1. monoclinic MoTiHf2O8 [No. 8]: PBEsol mean first-shell distance at the Mo site 1.808 angstrom
2. monoclinic NbMo2CN2 [No. 6]: PBEsol mean first-shell distance at the Mo site 2.077 angstrom